Compound & Symmetry & Case & Theory & Remark & Result & experiment \\
\hline
Y3NiCd2 & P-3m1 & - & GGA-PBEsol & - & volume 22.8 Å³/atom & - \\
orthorhombic ZrCoGe & Pnma, orthorhombic & -1% uniaxial strain along [010] & GGA-PBEsol & - & volume 15.0 Å³/atom & - \\
tetragonal Sc$_5$Pt$_4$Sn & P4/mmm, tetragonal & +1.6% uniaxial strain along [100] & GGA-PBEsol & - & density of states within about 0.2 eV of the Fermi level 0.651 states/eV per atom & - \\
cubic NbVBr$_6$ & Fm$\bar{3}$m, cubic & - & GGA-PBEsol & - & net magnetic moment 0.24 μB/atom & - \\
triclinic C$_{14}$N$_2$H$_6$SeS & P1, triclinic & - & r2SCAN+D3(BJ) & - & volume 11.4 Å³/atom & - \\
trigonal Ti$_2$W$_7$ & P$\bar{3}$m1, trigonal & - & r²SCAN & - & density of states within about 0.2 eV of the Fermi level 0.726 states/eV per atom & - \\
cubic ZnSe & I$\bar{4}$3m, cubic & - & G0W0+BSE & - & reflectance at 589 nm 17.71 %; refractive index at 589 nm 2.453 & ZnSe (cubic, F-43m): refractive index 2.6 (single crystal, at 633 nm) \\
tetragonal Ba$_9$Ge$_4$O & I4/m, tetragonal & +1.5% uniaxial strain along [001] & SevenNet-0 (machine-learned potential) & - & volume 37.1 Å³/atom & - \\
orthorhombic ordered In$_{0.2}$Ga$_{0.8}$P$_{0.6}$Sb$_{0.4}$ & Imm2, orthorhombic & +0.8% uniaxial strain along [001] & SevenNet-0 (machine-learned potential) & - & volume 25.1 Å³/atom & - \\
Fe3Ir & P63/mmc & - & GGA-PBEsol & - & theoretical band gap 0.00 eV & - \\
tetragonal LuFeNO & P4/mmm, tetragonal & spins up-up-down-down & LDA & - & net magnetic moment 0.00 μB/atom & - \\
tetragonal AgCu$_8$ & I4/mmm, tetragonal & - & EAM (force field) & - & volume 12.6 Å³/atom & - \\
tetragonal PdNiGe$_2$ & P4mm, tetragonal & on the lattice of PdNiSi2 & r²SCAN & - & density of states within about 0.2 eV of the Fermi level 0.264 states/eV per atom; mean Fermi velocity 7.046 10⁵ m/s & - \\
monoclinic Na$_2$CoF$_2$Cl$_2$ & C2/m, monoclinic & spins 90° spiral & HSE06 & - & net magnetic moment 0.00 μB/atom & - \\
cubic CoFe$_7$ & Fm$\bar{3}$m, cubic & on the lattice of CoCu7 & PBEsol+DMFT & - & largest lasting moment of a d shell in the paramagnet 1.229 μB; largest instantaneous moment of a d shell 2.164 μB; mass enhancement of the quasiparticles 2.779 & - \\
monoclinic C$_8$H$_{18}$N$_2$Te$_4$ & C2/m, monoclinic & +1.5% biaxial strain in the (100) plane & rVV10 & - & hole mass (harmonic mean over directions) 1.235 m_e; energy relative to the unstrained cell 0.250 meV/atom; mean in-plane stress, positive in tension 0.218 GPa & - \\
orthorhombic BaAu$_2$ & Cmmm, orthorhombic & - & r²SCAN & - & bulk modulus 51 GPa & - \\
Sc2PdSi2 & C2/m & +1.2% uniaxial strain along [001] & GGA-PBEsol & - & theoretical band gap 0.00 eV & - \\
triclinic CuNiCl$_3$I & P1, triclinic & - & HSE06 & not the ground state; doubtful & theoretical band gap 0.78 eV & - \\
triclinic C$_{27}$H$_{20}$OS$_2$ & P$\bar{1}$, triclinic & - & HSE06+D3 & - & mean electron effective mass 4.87 m_e & - \\
cubic TaAg$_3$ & Fm$\bar{3}$m, cubic & - & PET-OMAD-S (machine-learned potential) & - & shear modulus (Hill average) 29.65 GPa; Young's modulus (Hill average) 83.62 GPa; elastic constant C11 247.6 GPa; elastic constant C12 62.68 GPa; elastic constant C13 153.8 GPa; elastic constant C33 157.7 GPa & - \\
rhombohedral TiTlBr$_6$ & R$\bar{3}$, rhombohedral & - & optB88-vdW & - & volume 30.6 Å³/atom & - \\
trigonal Cd$_2$Zn$_4$S$_5$Te & P3, trigonal & - & PET-OMat-S (machine-learned potential) & - & volume 23.5 Å³/atom & - \\
hexagonal La$_2$PdCuGe$_2$ & P$\bar{6}$m2, hexagonal & - & r²SCAN & doubtful: the average over energy may be far from the value at the Fermi level itself, and can even change the other way & density of states within about 0.2 eV of the Fermi level 0.501 states/eV per atom & - \\
orthorhombic Co$_5$PtAl$_6$ & Cmmm, orthorhombic & - & PET-OMat-S (machine-learned potential) & - & volume 12.2 Å³/atom & - \\
cubic UTi$_2$ & Fd$\bar{3}$m, cubic & - & SevenNet-l3i5 (machine-learned potential) & - & formation energy 0.26 eV/atom & - \\
hexagonal Hf$_3$Zr$_3$RhSb$_2$ & P$\bar{6}$2m, hexagonal & - & TPSS & doubtful: it includes the strain energy of another functional's geometry & formation energy -0.68 eV/atom & - \\
cubic BaNdPt$_4$ & F$\bar{4}$3m, cubic & - & MACE-MPA-0 (machine-learned potential) & - & bulk modulus 122 GPa & - \\
orthorhombic MgIr$_2$Pb$_2$ & Pmmn, orthorhombic & on the lattice of MgIr2Sn2 & HSE06 & - & density of states within about 0.2 eV of the Fermi level 0.335 states/eV per atom & - \\
hexagonal K$_2$Cd & P6/mmm, hexagonal & - & GGA-PBEsol & - & elastic Debye temperature 76.07 K & - \\
monoclinic Y$_2$SnTe$_4$ & Cm, monoclinic & - & PET-OMat-S (machine-learned potential) & - & bulk modulus 29 GPa & - \\
RuPt6Ni & P4/mmm & - & HSE06 & doubtful & formation energy -0.17 eV/atom & - \\